At the r2SCAN meta-GGA level, Li10ZnAgCu2 [C2] shows a V/N of 15.5 Å3/atom.
At the r2SCAN+D3(BJ) level, Hf2SeSTe2 [C2/m] shows a V/N of 27.4 Å3/atom.